| Compound | Symmetry | Case | Method | Remark | Surface formation energy [J/m^2] | experimental value |
|---|---|---|---|---|---|---|
| SrLaNiRuO6 | Pc | (1 1 -1)-oriented surface | r2SCAN | may be polar | 1.5 | - |
| CsNiO2 | C2/m | (0 1 0)-oriented surface | r2SCAN | - | 0.2 | - |
| MgBe2Te3 | Cc | (1 0 1)-oriented surface | r2SCAN | - | 0.4 | - |
| Ta4BeB3 | Amm2 | (213) surface | r2SCAN | - | 3.7 | - |
| In3CrF6 | Pnnm | (1 1 0)-oriented surface | r2SCAN+U | - | 0.2 | - |
| Bi2MoO6 | Cmce | (1 3 1)-oriented surface | r2SCAN | perhaps lowered by a distortion | 0.5 | - |
| FeSbO3 | Pnma | (001) surface | r2SCAN+U | - | 0.2 | - |
| CsCl-type TiOs | - | (1 1 1)-oriented surface | r2SCAN | - | 3.5 | - |
| 6H-perovskite Ba3ErMn2O9 | - | (10-14)-oriented surface | r2SCAN | - | 1.1 | - |
| ScNi4Au | F-43m | (2 1 0)-oriented surface | r2SCAN | - | 2.1 | - |
| K2NaAlO3 | C2/m | (001) surface | r2SCAN | - | 0.6 | - |
| Co4SnS8 | F-43m | (210) surface, no spin | r2SCAN | - | 0.5 | - |
| Ti3TaGa2N2 | P3m1 | (10-12) surface | r2SCAN | - | 2.0 | - |
| Ca2TiO4 | I4/mmm | (0 0 1)-oriented surface | r2SCAN | - | 1.0 | - |
| Cr2VO6 | P42/mnm | (1 0 1)-oriented surface | r2SCAN | - | 1.0 | - |
| hydrated lime-II | - | (1 0 -1)-oriented surface | r2SCAN+rVV10 | - | 0.7 | Ca(OH)2 (P-3m1): mean surface energy 1.18 J/m² (296 K, total surface energy, heat of solution) |
| Mn3Fe | Pmmm | (0 1 1)-oriented surface | r2SCAN | - | 2.2 | - |
| yttrium(III) fluoride (YF3) | Pm-3m | (1 0 0)-oriented surface | r2SCAN+rVV10 | may be polar | 1.9 | - |
| Ti3Si2 | P4/mbm | (1 0 0)-oriented surface | r2SCAN | - | 2.4 | - |
| HfFe6Ga6 | Immm | (1 0 1)-oriented surface | r2SCAN | - | 1.8 | - |
| Ca2ZrO4 | Pbam | (0 1 0)-oriented surface | r2SCAN | - | 1.3 | - |
| Li6CuGa2 | R-3m | (01-12)-oriented surface | r2SCAN | - | 0.7 | - |
| Mg2ZnSeS2 | Cmc21 | (1 0 0)-oriented surface | r2SCAN | - | 0.5 | - |
| In2Te2S | R3m | (11-23) surface | r2SCAN+rVV10 | - | 0.3 | - |
| Mg3Ni | P42/mnm | (1 1 2)-oriented surface, spin-restricted | r2SCAN | - | 1.1 | - |
| AgMgGaSe3 | Cm | (112) surface | r2SCAN+rVV10 | - | 0.5 | - |
| CaAs2P | P-1 | (1 0 0)-oriented surface | r2SCAN+rVV10 | - | 0.6 | - |
| dibismuth tetroxide (BiO2) | C2/c | (1 1 0)-oriented surface | r2SCAN+rVV10 | - | 0.8 | - |
| Sr2Ni8P | Amm2 | (010) surface | r2SCAN | - | 1.3 | - |
| Ni2V4O9 | Cc | (1 1 -1)-oriented surface | r2SCAN | - | 1.3 | - |
| CeCuIn | P-62m | (11-21)-oriented surface | r2SCAN | - | 1.0 | - |
| Fe3Ir2 | I4/mmm | (1 0 1)-oriented surface | r2SCAN | - | 2.7 | - |